Computed values

According to r²SCAN, CaNbRu in P4/nmm has a magnetization of 0.067 T and a spin polarization at EF of -3 %.

According to r²SCAN, NbV2Fe3 in P4/mmm has a magnetization of 0.44 T and a spin polarization at EF of 15 %.

According to r²SCAN+U, Cs2F6Li2Ni in C2/m has a magnetization of 0.14 T.

At the r²SCAN level, YZr3Zn8 in P3m1 shows a magnetization of 0.26 T and a spin polarization at EF of 5 %.

According to r²SCAN, BiCuRh2 in Fm-3m has a magnetization of 0.031 T and a spin polarization at EF of 27 %.

At the r²SCAN level, FeMn2Si in F-43m shows a magnetization of 0.52 T and a spin polarization at EF of 100 %.

According to r²SCAN, NbRh2Sn in I4/mmm has a magnetization of 0.10 T and a spin polarization at EF of -21 %.

At the r²SCAN level, Fe17H3Th2 in R-3m shows a magnetization of 1.78 T and a spin polarization at EF of -41 %.

At the r²SCAN level, Ba2Ca15Sr2 in R-3m shows a magnetization of 0.010 T and a spin polarization at EF of 1 %.

At the r²SCAN+U level, O6PuRbRu in Imma shows a magnetization of 0.16 T.

According to r²SCAN, Ag6CuF12 in R-3 has a magnetization of 0.043 T and a spin polarization at EF of -100 %.

At the r²SCAN level, Hf4N4V in I4/m shows a magnetization of 0.13 T and a spin polarization at EF of -57 %.